Calculated properties

Q: What does DFT-PBEsol give for the (10-10) surface of ScAl3O6 (P-3m1) (8.2 Å film)?
A: The valence band maximum below the vacuum level is 6.36 eV.

Task: estimate the DFT-r2SCAN result for chalcopyrite AgInSe₂ (110) (8.6 Å film).
Answer: valence band maximum below the vacuum level 5.90 eV

Task: estimate the DFT-PBEsol result for a sheet of MoSeTe (remark: doubtful).
Answer: valence band maximum below the vacuum level 5.54 eV

Q: What does PBE+D3(BJ) give for the (11-20) surface of Mg2CdZnO4 (R-3m) (6.1 Å film)?
A: The valence band maximum below the vacuum level is 4.85 eV.

Task: estimate the HSE06@PBE result for Ga₂AlP₃ (100) (I4̄m2) (7.7 Å film).
Answer: valence band maximum below the vacuum level 5.96 eV

Task: estimate the DFT-PBE result for In₃Al₃SbP₂As₃ (101̄0) (P31m) (12.4 Å film).
Answer: valence band maximum below the vacuum level 4.97 eV

Task: estimate the DFT-r2SCAN result for SrZrO₂ (112̄0) (R3m) (5.5 Å film).
Answer: valence band maximum below the vacuum level 2.70 eV

Task: estimate the DFT-PBE result for α-cristobalite GeO₂ (001) (7.3 Å film).
Answer: valence band maximum below the vacuum level 8.09 eV